First-principles data

Task: estimate the evGW@r2SCAN result for Fe substituting for Cu in CuAlTe2 (I-42d) (1 in 8).
Answer: calculated energy gap between occupied and unoccupied states 0.408 eV

Task: estimate the LDA result for NpNi2 (C2/m).
Answer: electronic DOS in a window of about ±0.4 eV centered on the Fermi energy 2.004 states/eV per atom and maximum atom-resolved spin moment 2.869 Bohr magnetons